Relaxed structures from a DFT study of an ordered monolayer of the carboxylic acid C12H25NO2 (R-COOH → RCOO* + H*, R = 11-aminoundecyl, H* on a surface anion) on bare monoclinic HfO2(001)

They can include metastable forms, forms that only their symmetry keeps from distorting, and reference structures, such as a clean host or a free molecule. Many lattices were held, and may come from another functional. Learned potentials proposed many of the starting structures, and made any amorphous part.

A slab (24 C, 50 H, 24 Hf, 2 N and 52 O atoms), relaxed in rev-vdW-DF2 with the first 18 atoms held:
152
Lattice="-10.179 5.1842 0 -5.0895 -5.1842 0 0 0 48" pbc="T T F"
O -11.226 -1.498 1
O -6.136 -1.498 1
O -11.226 3.686 1
O -13.978 1.035 1.263
O -8.889 1.035 1.263
O -3.799 1.035 1.263
Hf -12.462 -0.235 1.895
Hf -7.373 -0.235 1.895
Hf -2.283 -0.235 1.895
Hf -4.983 -2.785 2.099
Hf -10.072 2.399 2.099
Hf -4.983 2.399 2.099
O -8.629 -1.515 2.667
O -3.539 -1.515 2.667
O -8.629 3.67 2.667
O -6.546 -3.885 2.998
O -11.635 1.299 2.998
O -6.546 1.299 2.998
O -11.324 -1.223 3.57
O -6.244 -1.218 3.584
O -11.335 3.976 3.571
O -4.236 -3.562 4.011
O -9.311 1.604 4.015
O -4.223 1.598 4.002
Hf -7.693 -2.395 4.466
Hf -2.616 -2.371 4.455
Hf -7.689 2.802 4.462
Hf -5.446 -4.95 4.83
Hf -10.511 0.206 4.831
Hf -5.421 0.212 4.837
O -8.907 4.226 5.232
O -8.922 -1.023 5.292
O -3.839 -1.008 5.296
O -7.015 -3.896 5.738
O -12.086 1.302 5.732
O -6.991 1.284 5.749
O -1.481 -1.339 6.138
O -11.654 -1.361 6.151
O -6.553 -1.366 6.189
O -4.681 -4.229 6.731
O -9.765 0.926 6.706
O -4.638 0.952 6.706
Hf -8.101 -0.261 7.101
Hf -13.21 -0.238 7.056
Hf -2.996 -0.236 7.122
Hf -10.978 2.382 7.428
Hf -5.841 2.357 7.493
Hf -5.828 -2.771 7.555
O -9.322 3.508 7.787
O -4.154 -1.683 7.955
O -9.357 -1.592 7.966
O -7.335 -3.93 8.389
O -12.515 1.286 8.358
O -7.423 1.265 8.372
O -12.1 -1.285 8.761
O -1.825 -1.276 8.812
O -6.996 -1.229 8.828
O -10.178 1.64 9.341
O -5.068 1.605 9.354
O -5.065 -3.475 9.549
Hf -8.528 2.704 9.636
Hf -3.305 -2.515 9.829
Hf -8.603 -2.344 9.873
Hf -11.298 0.146 9.968
Hf -1.268 0.268 10.124
Hf -6.332 0.272 10.158
O -9.487 4.314 10.516
O -4.503 -0.88 10.553
O -9.952 -1.082 10.693
H -13.99 -0.174 10.938
H -3.914 -0.169 10.943
O -2.8 1.251 10.903
O -7.543 1.652 10.947
O -12.728 1.068 10.955
O -7.344 -1.288 11.346
O -2.044 -1.461 11.379
O -0.904 0.102 12.404
C -1.582 -0.959 12.501
C -6.914 -0.947 12.542
O -6.09 -0.002 12.583
H -9.437 -1.625 12.822
H -3.889 -2.083 13.202
H -7.249 -2.778 13.499
H -13.068 1.678 13.503
C -7.46 -1.711 13.705
H -6.446 2.565 13.712
C -1.859 -1.613 13.816
C -8.986 -1.53 13.821
C -3.114 -2.493 13.877
H -11.132 2.989 14.081
H -9.207 -0.5 14.157
H -4.277 1.62 14.44
H -5.467 -3.521 14.566
H -6.934 -1.411 14.625
H -1.904 -0.798 14.558
H -8.66 1.666 14.681
C -6.083 2.762 14.739
C -9.647 -2.539 14.757
H -11.468 -1.383 14.985
C -3.684 -2.541 15.296
C -4.818 -3.555 15.458
H -14.583 0.603 15.478
H -6.45 0.764 15.457
H -4.058 -1.531 15.553
H -10.861 0.737 15.743
C -6.762 1.798 15.708
C -8.289 1.881 15.703
H -9.27 -2.413 15.792
H -2.333 0.913 15.925
H -8.611 2.912 15.941
H -2.879 -2.759 16.023
H -8.6 -0.116 16.481
C -5.662 -3.307 16.708
H -6.057 -2.272 16.673
C -8.927 0.92 16.705
C -10.454 0.969 16.748
H -6.391 1.988 16.735
H -12.949 -0.295 16.797
C -6.828 -4.282 16.859
H -1.348 -0.127 16.972
H -10.771 2 16.992
H -4.38 0.264 17.139
H -10.647 -1.027 17.549
H -5.019 -3.346 17.609
H -8.537 1.15 17.715
C -12.558 -0.061 17.803
C -11.031 -0.011 17.771
H -8.122 -2.908 17.909
C -2.67 1.235 18.024
C -3.87 0.293 18.121
H -12.957 0.938 18.069
H -6.537 -0.344 18.245
H -3.515 -0.739 18.308
H -7.572 3.1 18.526
N -9.461 3.971 18.709
C -13.085 -1.098 18.788
H -10.653 0.249 18.778
H -7.193 -3.965 18.977
H -5.248 1.717 18.986
H -9.899 4.857 18.977
C -4.888 0.689 19.191
C -6.083 -0.264 19.252
H -8.751 -0.839 19.403
H -9.8 3.268 19.371
H -5.734 -1.281 19.513
H -12.712 -0.856 19.806
H -7.516 1.182 19.984
C -7.165 0.167 20.247
H -4.395 0.731 20.181
N -8.341 -0.707 20.332
H -8.07 -1.637 20.661
H -6.732 0.25 21.259
